Calculations on monoclinic LiCoSi₂O₆ (110) (No. 15) (NSP calculation) with r2SCAN yield an ionization potential of 6.53 eV.
Calculations on Mg2V2O7 (C2/m) with r2SCAN yield a shear modulus of 45 GPa and a Young's modulus of 119 GPa.
With r2SCAN, we obtain for cubic Sr₂₇O₂₆Te (No. 225) a calculated band gap of 3.19 eV.
Calculations on interstitial He in ScRh3Ge2 (Imma) with LDA yield a binding energy of one added He atom of -1.02 eV, a volume that one added He atom takes up of 2.1 Å³ and a change of the cell's net moment with one He atom added of 0.00 μB.
Calculations on tetragonal Ca₃Sn₂Se₂S₃ (No. 139) with r2SCAN+rVV10 yield a density of 4.12 g/cm³, an energy above competing phases of 66 meV/atom and a cohesive energy of 4.44 eV/atom.
With r2SCAN, we obtain for chalcopyrite BeSnAs₂ (001) a surface energy of 0.93 J/m².
Calculations on orthorhombic GaIrV₂O₈ (No. 58) with r2SCAN+U yield a net moment of 0.00 μB per atom.
Calculations on IrSbTe (P213) with HSE06 yield a calculated least direct gap of 1.60 eV and a calculated band gap with spin-orbit coupling of 1.18 eV.
Calculations on tetragonal Si₇C₆ (No. 115) with r2SCAN yield a volume of 11.2 Å³ per atom.
Calculations on orthorhombic Zn₁₅PdTe₁₅ (No. 31) with r2SCAN yield a bulk modulus of 50 GPa.
Calculations on orthorhombic LiBa₄BiTe₃ (No. 59) with r2SCAN+rVV10 yield a calculated band gap of 1.31 eV.
With r2SCAN, we obtain for a neutral Ag vacancy in KNa2CuAgAuAs2 (P-1) a change of the net moment by a vacancy of 0.38 μB.
With r2SCAN, we obtain for orthorhombic Ti₅Fe₄In₂ (No. 65) an energy of formation of -0.18 eV per atom.
Calculations on monoclinic Bi₂MgTe₄ (001) (No. 12) with r2SCAN yield a surface energy of 0.12 J/m².
With G0W0@r2SCAN, we obtain for triclinic Na₄P₂Se₆ (No. 2) (start: r²SCAN) a least direct gap by G0W0 from r2SCAN of 3.70 eV and an excess of the least direct gap over the band gap by G0W0 from r2SCAN of 0.13 eV.
Calculations on trigonal titanium(IV) oxide (TiO₂) (No. 164) with r2SCAN yield a calculated least direct gap of 3.25 eV. As measured, TiO2 (anatase, I41/amd) has a smallest direct gap of 3.5 eV.
With r2SCAN, we obtain for the (02-21) facet of rhombohedral sodium metaniobate (NaNbO₃) (No. 161) a surface energy of 1.05 J/m².
Calculations on monoclinic MgSeO₃·2H₂O (No. 14) with HSE06 yield a calculated least direct gap of 6.47 eV.
Calculations on cubic Cs₂AgNdCl₆ (No. 225) with r2SCAN+rVV10 (on a learned potential's structures, which DFT didn't relax again where its forces were small, with any size correction from that potential's own relaxations) yield a migration barrier for Cl by vacancies along the easiest path of 0.59 eV.
Calculations on ZrPt3 (P63/mmc) with r2SCAN yield a bulk modulus of 240 GPa.
With HSE06 with spin-orbit coupling where it matters, averaged at 300 K, over all directions, we obtain for AgZn2AlTe4 (I-42m) a mean hole mass in HSE06 of 0.52 mₑ.
Calculations on the (101) surface of Y3PON4 (I4/mcm) with r2SCAN yield a surface energy of 1.52 J/m².
Calculations on the (0001) surface of Lu2Te3 (R-3m) with r2SCAN yield a surface energy of 0.03 J/m².
With r2SCAN, we obtain for tetragonal FeIr₈ (211) (No. 139) a work function of 4.98 eV.
With r2SCAN, we obtain for rhombohedral Au₃SbS₃ (No. 161) a volume of 22.9 Å³ per atom.
Calculations on monoclinic K₂MgP₂S₆ (No. 14) with r2SCAN+rVV10 yield a calculated least direct gap of 3.55 eV.
Calculations on the (021) surface of Zn19Hf20N40 (Cm) with r2SCAN yield a surface energy of 1.50 J/m².
Calculations on orthorhombic Y₅Ni₁₀Cu₂ (No. 44) with PBEsol yield an energy of formation of -0.37 eV per atom.
With r2SCAN, we obtain for tetragonal Fe₅Te₄ (No. 99) a net moment of 0.00 μB per atom.
Calculations on cubic CsKO (No. 198) with r2SCAN+rVV10 yield a shear modulus of 7 GPa and a Young's modulus of 18 GPa.
With r2SCAN, we obtain for BaPdSnSe4 (I4/mcm) a density of 5.17 g/cm³, an energy above competing phases of 25 meV/atom and a cohesive energy of 3.77 eV/atom.
With r2SCAN, we obtain for trigonal Y₄O (No. 164) a surface energy of the lowest termination of the easiest face of 0.57 J/m² and a work function of the lowest termination of the easiest face of 2.57 eV.